Simulation summary

Ca6Pt3Ag [P21/m] by r²SCAN -> ωp 2.12 eV, root-mean-square Fermi velocity 3.15 ×10⁵ m/s, interconnect figure of merit ρλ 37.4 ×10⁻¹⁶ Ω m², minimum plasma frequency 1.73 eV, maximum plasma energy ħω_p 2.34 eV, resistivity scaling figure of merit ρλ for the best axis 30.7 ×10⁻¹⁶ Ω m²
SrZnGa [Imm2] by r²SCAN -> ωp 3.35 eV, root-mean-square Fermi velocity 5.01 ×10⁵ m/s, interconnect figure of merit ρλ 24.1 ×10⁻¹⁶ Ω m², minimum plasma frequency 3.01 eV, maximum plasma energy ħω_p 3.71 eV, resistivity scaling figure of merit ρλ for the best axis 21.1 ×10⁻¹⁶ Ω m²